DFT results

Li₂MgF₄ in Imma | r2SCAN meta-GGA | magnetic moment: 0.00 μB per atom
K2NiF4-type Sr₂MnO₄ | r2SCAN meta-GGA | magnetic moment: 0.00 μB per atom
LaMnSiF in P4/mmm | r2SCAN meta-GGA | magnetic moment: 0.00 μB per atom
Fe₃In₂F₁₅ in P4/mmm | r2SCAN+U | magnetic moment: 0.00 μB per atom